{"formula": "Ga7Te10", "sg": "R32", "xc": "GGA-PBEsol", "calculated widest DOS gap near the Fermi level E_F [eV]": 0.822, "calculated energy gap between occupied and unoccupied states [eV]": 0.822}
{"formula": "ordered Sc₀.₇₅Al₀.₂₅N", "sg": "#12", "case": "(010)-oriented surface, 7.7 Å film", "xc": "GGA-PBEsol", "electron affinity [eV]": 2.94}
{"formula": "SnSeS", "case": "2D slab", "xc": "HSE06@PBE", "calculated band-gap energy [eV]": 1.82}
{"formula": "PdNi", "sg": "#164", "xc": "MEAM (force field)", "volume per atom [Å³/atom]": 13.1}
{"formula": "Ca₂PbO₄", "sg": "#55", "case": "(010)-oriented surface, 5.0 Å film", "xc": "HSE06@PBE", "calculated E_g (direct) [eV]": 3.094}
{"formula": "TaSi₃C₄", "sg": "#156", "case": "(112̄0)-oriented surface, 7.9 Å film", "xc": "GGA-PBE", "remark": "doubtful: it includes the strain energy of another functional's geometry", "surface formation energy [J m-2]": 2.16}
{"formula": "RbSn₂AsBr₂", "sg": "#187", "case": "selenium incorporated on the bromine sublattice (Se_Br), 1 in 8", "xc": "GGA-PBE", "remark": "doubtful: the moment doesn't fit the electron count, so bands are partly filled on this k-mesh", "net spin magnetisation per cell [μ_B]": 0.745, "maximum local spin moment [μ_B]": 0.145}
{"formula": "ordered CuIn₀.₅Al₀.₅Se₂", "sg": "#164", "case": "(112̄0)-oriented surface, 3.9 Å film", "xc": "DFT-LDA", "electron affinity [eV]": 3.85}
{"formula": "PdNiBiSb", "sg": "P3m1", "case": "(11-20) surface, 4.1 Å film", "xc": "GGA-PBE", "average nearest-neighbour interatomic distance [Å]": 2.547, "geometric slab thickness excluding atomic radii [Å]": 2.756, "minimum interatomic distance [Å]": 2.485}
{"formula": "Si₂CGe", "sg": "#160", "case": "(112̄0)-oriented surface, 8.4 Å film", "xc": "revPBE", "remark": "doubtful: it includes the strain energy of another functional's geometry", "surface formation energy [J m-2]": 0.26}
{"formula": "Sb₂InP₃", "sg": "#187", "case": "(112̄0)-oriented surface, 9.3 Å film", "xc": "GGA-PBE", "surface formation energy [J m-2]": 0.15}
{"formula": "ordered GaSe₀.₇₅S₀.₂₅", "sg": "#156", "case": "lead incorporated on the gallium sublattice (Pb_Ga) (site 3 of 4), 25% Pb", "xc": "PBE+D3(BJ)", "remark": "doubtful", "volume change per atom [%]": 4.665}
{"formula": "BiSbSTe₂", "sg": "#160", "case": "2D slab, 3 layers", "xc": "PBE+D3(BJ)", "remark": "doubtful", "ionisation energy [eV]": 4.07}
{"formula": "ordered Ga₀.₆Al₀.₄P", "sg": "#160", "case": "(112̄0)-oriented surface, 3.9 Å film", "xc": "optB88-vdW", "ionisation energy [eV]": 5.82}
{"formula": "ZrO2", "case": "(001) film, about 8 Å thick, with Se for the outermost O", "xc": "GGA-PBEsol", "average nearest-neighbour interatomic distance [Å]": 2.167, "thickness excluding van der Waals radii [Å]": 8.523, "separation between a replacement atom and the closest atom in the rest of the thin film [Å]": 2.551}
{"formula": "LaAlO3", "sg": "Imma", "case": "Zn substituting for Al, 1 in 8", "xc": "PBE+D3(BJ)", "remark": "doubtful: it includes the strain energy of another functional's geometry", "substitution energy [eV]": 6.40}
{"formula": "Mg6SnAs", "sg": "Amm2", "case": "Ag substituting for Mg (next to 10 Mg and 2 Sn), 16.7% Ag", "xc": "GGA-PBEsol", "average DOS within approximately ±0.4 eV of the Fermi level [states/eV per atom]": 0.331}
{"formula": "gray As", "case": "2D slab, 1 layer", "xc": "rev-vdW-DF2", "m_e* [m₀]": 0.23}
{"formula": "W₂MoSi₆", "sg": "#12", "case": "(100)-oriented surface, 5.9 Å film", "xc": "rev-vdW-DF2", "calculated band-gap energy [eV]": 0.00}
{"formula": "ordered BiSbS₁.₅Te₁.₂₅Se₀.₂₅", "sg": "#6", "xc": "PBE+D3(BJ)", "E_f [eV atom⁻¹]": -0.25}
{"formula": "Mg₂ZnO₃", "sg": "#164", "case": "neutral antisite magnesium on the zinc sublattice (Mg_Zn), 24-atom cell, from the pure elements", "xc": "GGA-PBEsol", "formation enthalpy [eV]": -2.92}
{"formula": "AlB2-type HfB₂", "case": "(112̄0)-oriented surface, 10.9 Å film", "xc": "DFT-LDA", "remark": "doubtful: it includes the strain energy of another functional's geometry", "surface formation energy [J m-2]": 4.38}
{"formula": "LaCo₂As₂", "sg": "#139", "xc": "GGA-PBE", "average DOS within approximately ±0.2 eV of the Fermi level [states/eV per atom]": 0.602, "spin polarization ratio near the Fermi energy [%]": 2.62, "maximum local spin moment [μ_B]": 0.802}
{"formula": "corundum-type In2O3", "sg": "R-3c", "case": "(0001) surface, 9.7 Å film", "xc": "r2SCAN meta-GGA", "remark": "doubtful: it includes the strain energy of another functional's geometry", "surface formation energy [J m-2]": 1.36}